First-principles data

aqueous [Sr(H2O)9]²⁺, tricapped trigonal prismatic, singlet; B3LYP-D4/C-PCM with 12 explicit outer waters; average Sr–O distance to the coordinated water molecules: 2.718 Å; mean count of donated hydrogen bonds to outer-sphere water: 15.5; average hydrogen-bond number ⟨NHB⟩ (donor: outer waters, acceptor: solute): 7